When In- and Ta-codoped o-ZrO$_2$ (Pca2₁), In at 3.12% and Ta at 3.12% of the cation sublattice (stress-free, one quasi-random Zr30InTaO64 cell) is calculated with r2SCAN+rVV10, the average Born effective charge of In is 3.73 e, the average Born effective charge of Zr is 5.38 e, the average Born effective charge of Ta is 6.31 e and the average Born effective charge of O is -2.68 e.